Within BEEF-vdW, Co2Ru10MoTa3 (I4/mmm, No. 139) (remark: doubtful: it includes the strain energy of another functional's geometry) is found to have a formation energy of -0.13 eV per atom.

Within PET-OMat-S (machine-learned potential), CrP4 (C2/c) is found to have a formation energy of -0.30 eV per atom.